Within r2SCAN+rVV10, Ca₂HgI₄ (R-3m) is found to have a unit cell dimension a of 4.436 Å, a unit-cell edge length c of 49.74 Å, a mass per unit volume of 4.633 g/cm³, an average distance from each atom to its closest neighbor of 3.240 Å and an average spacing between adjacent layers of 16.58 Å.

Within LDA, the RhCoNiAl₃ (11-20) surface (P3m1) (8.2 Å thick film) is found to have a DOS within ~0.2 eV of EF of 0.436 states/eV per atom and a maximum site-projected spin moment of 0.000 μ_B.

Within GGA-PBEsol, a neutral chlorine vacancy (1-fold site) in a sheet of AgAuCl₄ (supercell of 36 atoms) is found to have an ionization potential of 6.49 eV.

Within HSE, a lithium dopant on a scandium site in L21 ScNi₂Ga (1-in-8 replacement) is found to have a DOS within ~0.4 eV of EF of 0.472 states/eV per atom.

Within GGA-PBEsol, a neutral tin vacancy in Si₄Ge₃Sn (Cmm2) (32-atom supercell, elemental reference states) is found to have a ΔEf of 2.59 eV.

Within HSE, the Ti₂TaIr (110) surface (P4/mmm) (6.5 Å thick film) is found to have a calculated Eg of 0.00 eV.

YRuO₄ (P2₁/c) was studied in SCAN+rVV10, where its DOS within ~0.4 eV of EF equals 0.548 states/eV per atom.

Within SevenNet-0 (machine-learned potential), a substitutional rhenium atom (site 2 of 3) in open-framework Si (Si24) (1-in-36 replacement) is found to have a substitutional energy of 1.22 eV.